Simulation summary

dilithium hexafluorozirconate (Li2ZrF6) in No. 162; hybrid DFT (HSE06); computed Eg (direct): 9.23 eV; calculated density: 3.62 g/cm^3; energy above the convex hull of competing phases: -16 meV/atom
Ge1 K1 La1 S4 in No. 4; r²SCAN+rVV10; total magnetic moment per atom: 0.00 μB/atom
K3 Nb1 Se1 Te3 in No. 62; r²SCAN+rVV10; ΔHf: -1.06 eV per atom
double half-Heusler Ti2FeNiSb2 in No. 122; DFT (r2SCAN); ΔHf: -0.58 eV per atom
Li5Cd3 in P63/mcm; r²SCAN, for the best-conducting or the mean polarisation; ħω_p of the lowest plasmon (most conductive polarisation or polarisation average): 8.19 eV
bismuth sulphide (Bi2S3) in No. 166; hybrid DFT (HSE06); computed bandgap: 1.34 eV [experiment: Bi2S3 (orthorhombic, Pnma): band gap = 1.3 eV]
Ag3 Ca3 P2 Tl1 in No. 189; DFT-PBEsol; thermal pressure coefficient at 300 K (PBEsol): 3.75 MPa/K
Nb1 Pd1 Zn2 in No. 225; DFT (r2SCAN); ΔHf: -0.14 eV per atom